Computed values

compound & symmetry & case & method & remark & result \\
\hline
NiTa2O6 & P42/mnm & Te substituting for Ta, 1 in 8 & r²SCAN-L & doubtful: the moment doesn't fit the electron count, so bands are partly filled on this k-mesh & net spin magnetization integrated over the cell 7.667 μ_B; highest spin moment of any atom 1.619 μ_B \\
ordered Sc$_{0.125}$In$_{0.375}$Al$_{0.5}$N & P3m1 & Cd$_{\mathrm{Al}}$ (site 2 of 4), doped with 25% cadmium & SCAN & - & net spin magnetization integrated over the cell 0.916 μ_B; highest spin moment of any atom 0.628 μ_B \\
scandium cobalt phosphide Sc$_2$Co$_{12}$P$_7$ & P$\bar{6}$ & Co$_{\mathrm{Sc}}^{×}$ (12-fold site), 42 atoms per supercell & v2-sregTM & - & net spin magnetization integrated over the cell 11.9 μ_B; highest spin moment of any atom 1.633 μ_B \\
intermetallic VCoPt$_{14}$ & P4/mmm & v$_{\mathrm{Pt}}^{×}$ (site 2 of 5), 32 atoms per supercell & DFT-PBEsol & doubtful & net spin magnetization integrated over the cell 7.025 μ_B \\
Ag2GaBO4 & I-4 & Zn substituting for Ga, 1 in 5 & DFT-PBEsol & - & net spin magnetization integrated over the cell 0.978 μ_B; highest spin moment of any atom 0.068 μ_B \\
NiAgSO$_4$F & P$\bar{1}$ & V$_{\mathrm{F}}^{×}$, 32 atoms per supercell & r²SCAN+rVV10 & - & net spin magnetization integrated over the cell 1 μ_B; highest spin moment of any atom 1.720 μ_B \\
Ga$_5$InN$_3$As$_3$ & P3m1 & Si$_{\mathrm{N}}$ (site 1 of 3), substitution level 1/12 & DFT-PBEsol & doubtful: the moment doesn't fit the electron count, so bands are partly filled on this k-mesh & net spin magnetization integrated over the cell 0.551 μ_B; highest spin moment of any atom 0.057 μ_B \\
BiTe$_2$Br$_4$ & P$\bar{1}$ & I$_{\mathrm{Te}}$ (site 2 of 2), substitution level 1/8 & rVV10 & - & net spin magnetization integrated over the cell 1 μ_B; highest spin moment of any atom 0.225 μ_B \\
ilmenite CdSnO3 & R-3 & Ag substituting for Sn, 25% Ag & r²SCAN+D3(BJ) & - & net spin magnetization integrated over the cell 1 μ_B; highest spin moment of any atom 0.301 μ_B \\
Sr2RuFeO6 & C2/m & neutral Sr vacancy, 40-atom cell & GAM & doubtful: the moment doesn't fit the electron count, so bands are partly filled on this k-mesh & net spin magnetization integrated over the cell 29.33 μ_B; highest spin moment of any atom 3.889 μ_B \\
zinc nitride ZnN$_6$ & P1 & V$_{\mathrm{Zn}}^{×}$, 28 atoms per supercell & DFT (LDA) & - & net spin magnetization integrated over the cell 2 μ_B; highest spin moment of any atom 0.238 μ_B \\
Mg5VO6 & C2/m & neutral Mg vacancy (site 1 of 3), 36-atom cell & DFT-PBEsol & - & net spin magnetization integrated over the cell 7 μ_B; highest spin moment of any atom 1.868 μ_B \\
hafnium titanium chromium nitride Hf$_2$TiCrN$_4$ & I$\bar{4}$m2 & V$_{\mathrm{Cr}}^{×}$, 32 atoms per supercell & DFT-HSE06 & doubtful & net spin magnetization integrated over the cell 9.54 μ_B \\
Zn$_2$HgS$_2$Se & P3m1 & Au$_{\mathrm{Hg}}$, substitution level 1/4 & TASK & doubtful: the moment doesn't fit the electron count, so bands are partly filled on this k-mesh & net spin magnetization integrated over the cell 0.776 μ_B; highest spin moment of any atom 0.194 μ_B \\
copper zinc tin selenide Cu$_2$ZnSnSe$_4$ & I$\bar{4}$2m & Rh$_{\mathrm{Cu}}$, doped with 25% rhodium & rSCAN & - & net spin magnetization integrated over the cell 2.078 μ_B; highest spin moment of any atom 1.292 μ_B \\
Al$_2$ZnO$_4$ spinel & Fd$\bar{3}$m & As$_{\mathrm{Zn}}$, substitution level 1/4 & DFT-r2SCAN & - & net spin magnetization integrated over the cell 1 μ_B; highest spin moment of any atom 0.281 μ_B \\
ruthenium osmium telluride RuOsTe$_4$ & P2/m & Te$_{\mathrm{Os}}^{×}$, 24 atoms per supercell & DFT-PBEsol & doubtful & net spin magnetization integrated over the cell 0.282 μ_B; highest spin moment of any atom 0.041 μ_B \\
pyrochlore Mo$_2$Y$_2$O$_7$ & - & Br$_{\mathrm{O}}$ (next to 4 Y), substitution level 1/28 & DFT-HSE06 & - & net spin magnetization integrated over the cell 17 μ_B; highest spin moment of any atom 1.529 μ_B \\
MnGe2 & I4/mcm & Zn substituting for Mn, 1 in 8 & DFT (LDA) & doubtful: the result may owe much to the strain of another method's geometry & net spin magnetization integrated over the cell 8.72 μ_B; highest spin moment of any atom 2.467 μ_B \\
kesterite-type ZnCu$_2$GeTe$_4$ & - & Cr$_{\mathrm{Cu}}$ (site 2 of 2), substitution level 1/8 & r²SCAN+rVV10 & doubtful: the moment doesn't fit the electron count, so bands are partly filled on this k-mesh & net spin magnetization integrated over the cell 4.72 μ_B; highest spin moment of any atom 3.998 μ_B \\
Sc4In3AlN8 & Pmm2 & C substituting for N (site 3 of 6), 1 in 16 & DFT-r2SCAN & doubtful & net spin magnetization integrated over the cell 0.102 μ_B; highest spin moment of any atom 0.031 μ_B \\
monoclinic VLaO$_4$ & - & Ru$_{\mathrm{V}}$, substitution level 1/4 & TM & - & net spin magnetization integrated over the cell 1 μ_B; highest spin moment of any atom 0.623 μ_B \\
ordered In$_{0.5}$Al$_{0.5}$N & P3m1 & V$_{\mathrm{N}}^{×}$ (next to 3 Al and 1 In), 36 atoms per supercell & DFT-HSE06 & doubtful & net spin magnetization integrated over the cell 0.000 μ_B; highest spin moment of any atom 0.000 μ_B \\
orthorhombic SiS$_2$ & - & substitutional vanadium on the Si site, substitution level 1/12 & DFT (LDA) & - & net spin magnetization integrated over the cell 1 μ_B; highest spin moment of any atom 1.111 μ_B \\
Ga4PAs3 & P3m1 & neutral P-on-Ga antisite (site 6 of 8), 48-atom cell & DFT-PBEsol & doubtful & net spin magnetization integrated over the cell 0.114 μ_B; highest spin moment of any atom 0.019 μ_B \\
VP2O7 & P1 & neutral O vacancy (site 2 of 4), 40-atom cell & DFT (LDA) & - & net spin magnetization integrated over the cell 4 μ_B; highest spin moment of any atom 1.129 μ_B \\
magnesium manganese chloride MgMn$_2$Cl$_6$ & C2/m & V$_{\mathrm{Mg}}^{×}$, 36 atoms per supercell & optB88-vdW & not the ground state & net spin magnetization integrated over the cell 38 μ_B; highest spin moment of any atom 4.597 μ_B \\
AgSrTeF & P4/nmm & Sb$_{\mathrm{Te}}$, substitution level 1/8 & DFT-HSE06 & doubtful & net spin magnetization integrated over the cell 1 μ_B \\
cesium lead indium chloride CsPbInCl$_6$ & P312 & Au$_{\mathrm{Pb}}$, substitution level 1/6 & DFT-PBEsol & - & net spin magnetization integrated over the cell 1 μ_B; highest spin moment of any atom 0.429 μ_B \\
ordered Mg$_{0.25}$Cd$_{0.75}$Te & Pm & V$_{\mathrm{Cd}}^{×}$ (site 1 of 3), 32 atoms per supercell & DFT-HSE06 & doubtful & net spin magnetization integrated over the cell 2 μ_B \\
Y2MnSe4 & I41/amd & Ga substituting for Mn, 1 in 4 & DFT-r2SCAN & doubtful: the moment doesn't fit the electron count, so bands are partly filled on this k-mesh & net spin magnetization integrated over the cell 14.89 μ_B; highest spin moment of any atom 4.493 μ_B \\
Al$_3$In$_3$P$_4$Sb$_2$ & P1 & Sb$_{\mathrm{i}}^{×}$, 48 atoms per supercell & r²SCAN+D3(BJ) & - & net spin magnetization integrated over the cell 1 μ_B; highest spin moment of any atom 0.194 μ_B \\